First-principles data

Crystal	Space group	Case	Functional	Remark	Axial ¹⁰⁷Ag hyperfine coupling b (A∥ = a + 2b) [MHz]
4H-SiC	P63mc	Ag on Si's site, 4H polytype, charge +1, spin 1, on the hexagonal site of Si, about C1 symmetry, nucleus: Ag with 4 C at 2.12 to 2.15 Å, part of the defect, 2.14 Å from the atom with the most spin	r2SCAN on HSE06 geometries	transition-metal guests' couplings missed their lab check; the orbital term is left out, and may be large	9.43